{"formula": "Mg3HfIn4", "sg": "C2/m", "case": "Zn on the In site (Zn_In), 1 out of 16", "xc": "N12", "N(E) within ~0.4 eV of EF [states/eV per atom]": 0.455}
{"formula": "Mg4Ag2Cu", "sg": "R-3m", "case": "Sn substituting for Mg (11-fold site), 1 in 16", "xc": "HSE", "substitutional energy [eV]": -0.21}
{"formula": "KVS2O8", "sg": "R-3", "xc": "SOGGA", "highest spin moment of any atom [Bohr magnetons]": 1.847}
{"formula": "MoCS", "sg": "Cmc21", "case": "(010) surface, 10.1 Å film", "xc": "PBEsol+DMFT", "largest screened d-shell local moment in the paramagnetic phase [Bohr magnetons]": 0.116, "largest instantaneous d-shell magnetic moment [Bohr magnetons]": 1.744, "ratio of the quasiparticle effective mass to the band mass": 1.103}
{"formula": "UOSe", "sg": "P4/nmm", "case": "(100) surface plane, 5.7 Å thick", "xc": "GGA-PBEsol", "highest spin moment of any atom [Bohr magnetons]": 1.817}
{"formula": "IrRhCo2", "sg": "I-4m2", "case": "(100) surface, 5.4 Å film", "xc": "r²SCAN", "N(E) within ~0.2 eV of EF [states/eV per atom]": 1.053, "near-EF spin polarization [%]": -27.36, "highest spin moment of any atom [Bohr magnetons]": 2.158}
{"formula": "ordered In0.75Al0.25N", "sg": "Amm2", "case": "neutral In vacancy (V_In) (site 2 of 2), 32-atom host supercell", "xc": "AM05", "calculated gap between the highest occupied and lowest unoccupied levels [eV]": 0.128}
{"formula": "Hf2IrSi2", "sg": "Immm", "case": "(100) surface, 5.6 Å film", "xc": "GGA-PBEsol", "calculated band-gap energy [eV]": 0.00}